{"compound": "orthorhombic AgAu2GeSe4", "space_group": "I222", "method": "r²SCAN+rVV10", "electric field gradient Vzz at Se [×10²¹ V/m²]": 19.3, "asymmetry parameter of the electric field gradient at Se": 0.85}
{"compound": "monoclinic RbLaSiSe4", "space_group": "P2_1/m", "method": "r²SCAN+rVV10 shifted to the HSE06 gap", "threshold energy for direct absorption of 1 per micrometer [eV]": 3.33, "calculated absorption onset relative to the band gap [eV]": 0.44, "threshold energy for direct absorption of 10 per micrometer [eV]": 3.66, "direct absorption coefficient at 589 nm [per μm]": 0.00, "maximum theoretical PV efficiency for a 0.5-micrometer-thick absorber (direct absorption only) [%]": 2.1}
{"compound": "tetragonal Y2Ir3PdSi4", "space_group": "P-4m2", "method": "DFT (r2SCAN)", "small-sphere absorption in water over the 400–700 nm range [μm²/μm³]": 23, "small-sphere absorption in water over the 700–1350 nm range [μm²/μm³]": 5.3}
{"compound": "orthorhombic TlCuHfTe2Se", "space_group": "Cmcm", "method": "r²SCAN+rVV10", "E_form [eV atom⁻¹]": -0.7}
{"compound": "monoclinic C12H12Br2CdN2", "space_group": "C2/c", "method": "r²SCAN+rVV10", "11 component of the elastic stiffness tensor in Voigt notation [GPa]": 24.3, "12 component of the elastic stiffness tensor in Voigt notation [GPa]": 11.9, "13 component of the elastic stiffness tensor in Voigt notation [GPa]": 16.8, "22 component of the elastic stiffness tensor in Voigt notation [GPa]": 30.5, "23 component of the elastic stiffness tensor in Voigt notation [GPa]": 8.8, "33 component of the elastic stiffness tensor in Voigt notation [GPa]": 25.6}
{"compound": "tetragonal NbV2Al", "space_group": "P4/mmm", "method": "DFT (r2SCAN)", "⟨V_Bader⟩(Nb) [Å3]": 18.4, "⟨V_Bader⟩(V) [Å3]": 14.0, "⟨V_Bader⟩(Al) [Å3]": 15.7}
{"compound": "CaPd2P", "space_group": "Pnma", "method": "DFT (r2SCAN)", "interband imaginary permittivity ε″ at 3 eV": 12, "interband imaginary permittivity ε″ at 5 eV": 6.1}
{"compound": "Ra2TcF8", "space_group": "C2/m", "method": "DFT (r2SCAN)", "magnetic moment [μB/atom]": 0.3}
{"compound": "hexagonal Nb3Sb2S6", "space_group": "P6_3/mcm", "method": "DFT (r2SCAN)", "lightness (L*)": 68, "CIELAB a* (+ red, − green)": 4, "CIELAB b* (+ yellow, − blue)": 0.00, "CIELAB chroma C*": 4}
{"compound": "LuBi2O4Br", "space_group": "P4/mmm", "method": "DFT (r2SCAN)", "r2SCAN band gap without spin-orbit coupling [eV]": 1.90}
{"compound": "Ba2PuHfO6", "space_group": "R-3", "method": "hybrid DFT (HSE06)", "calculated electronic band gap [eV]": 3.8}
{"compound": "rhombohedral SrPtAuIn", "space_group": "R3m", "method": "DFT (r2SCAN)", "small-sphere absorption in water over the 400–700 nm range [μm²/μm³]": 30, "small-sphere absorption in water over the 700–1350 nm range [μm²/μm³]": 5.9}